Computed values

Task: estimate the r2SCAN meta-GGA result for ordered LaIn$_{0.5}$Ga$_{1.5}$ [#69].
Answer: 450 nm reflectance 48 %, 550 nm reflectance 44 %, 633 nm reflectance 44 % and 650 nm reflectance 45 %

Task: estimate the r2SCAN meta-GGA result for CaIr$_{2}$Zn$_{4}$ [#139].
Answer: 450 nm reflectance 36 %, 550 nm reflectance 48 %, 633 nm reflectance 55 % and 650 nm reflectance 56 %

Task: estimate the r2SCAN meta-GGA result for Y$_{2}$RhIrB$_{2}$N$_{2}$ [#115].
Answer: 450 nm reflectance 33 %, 550 nm reflectance 39 %, 633 nm reflectance 42 % and 650 nm reflectance 41 %

Task: estimate the r2SCAN meta-GGA result for DyMoC$_{2}$ [#62].
Answer: 450 nm reflectance 48 %, 550 nm reflectance 48 %, 633 nm reflectance 50 % and 650 nm reflectance 50 %

Task: estimate the r2SCAN meta-GGA result for Ca$_{2}$Ag$_{3}$Zn$_{4}$In [#115].
Answer: 450 nm reflectance 70 %, 550 nm reflectance 81 %, 633 nm reflectance 84 % and 650 nm reflectance 84 %

Q: What does r2SCAN meta-GGA give for BaPdAl$_{2}$ [#63]?
A: The 450 nm reflectance is 37 %, the 550 nm reflectance is 44 %, the 633 nm reflectance is 48 % and the 650 nm reflectance is 50 %.

Task: estimate the r2SCAN meta-GGA result for TiCo2 [P63/mmc].
Answer: 450 nm reflectance 57 %, 550 nm reflectance 57 %, 633 nm reflectance 58 % and 650 nm reflectance 58 %

Q: What does r2SCAN meta-GGA give for Hf$_{2}$PtGe$_{2}$ [#12]?
A: The 450 nm reflectance is 51 %, the 550 nm reflectance is 50 %, the 633 nm reflectance is 50 % and the 650 nm reflectance is 50 %.

Task: estimate the r2SCAN meta-GGA result for LaRh$_{2}$Pd$_{3}$ [#65].
Answer: 450 nm reflectance 57 %, 550 nm reflectance 62 %, 633 nm reflectance 63 % and 650 nm reflectance 64 %

Q: What does r2SCAN meta-GGA give for Sc$_{3}$SnN [#221]?
A: The 450 nm reflectance is 34 %, the 550 nm reflectance is 32 %, the 633 nm reflectance is 40 % and the 650 nm reflectance is 44 %.

Q: What does r2SCAN meta-GGA give for Y3Mg3CuGaAl [P-6]?
A: The 450 nm reflectance is 54 %, the 550 nm reflectance is 64 %, the 633 nm reflectance is 60 % and the 650 nm reflectance is 60 %.

Q: What does r2SCAN meta-GGA give for ScPtIn$_{5}$ [#123]?
A: The 450 nm reflectance is 56 %, the 550 nm reflectance is 63 %, the 633 nm reflectance is 63 % and the 650 nm reflectance is 63 %.